Simulation summary

## Nb2Ru (P-3m1), (10-10)-oriented surface, 15.6 Å thick
DFT-PBEsol results
WF: 4.01 eV

## CuC4N2H4Cl2, Cd dopant on a Cu site (CdCu) in a sheet, 1-in-4 replacement
DFT-r2SCAN results
electron affinity (EA): 4.85 eV

## Ga4Al3N7 (Cm), In dopant on a Ga site (InGa) (site 4 of 4), 1-in-8 replacement
DFT-HSE06 results
remark: doubtful: it includes the strain energy of another functional's geometry
substitution energy E_sub: 1.71 eV

## Ca2Rh4InSb3 (C222)
DFT-PBEsol results
N(E) within ~0.4 eV of E_F: 0.575 states/eV per atom

## BaMnN3, thin (100)-oriented layer, slab thickness of about 8 Å, indexed in the ordered cell, Mn atoms nearest the surface replaced with Tc
DFT-r2SCAN results
WF: 3.80 eV

## In7As6Sb (P1), neutral missing As atom (VAs) (site 3 of 6), pure-element reservoirs, 28-atom supercell
DFT-r2SCAN results
E_form: 2.71 eV

## PtPdAg14 (Amm2), neutral Ag vacancy (site 4 of 7), 32-atom cell, from the pure elements
DFT-r2SCAN results
E_form: 0.74 eV

## MoSi2C3 (P63mc), P substituting for C (next to 3 Mo and 1 Si), 1 in 24
MACE-MPA-0 (machine-learned potential) results
substitution energy E_sub: 0.02 eV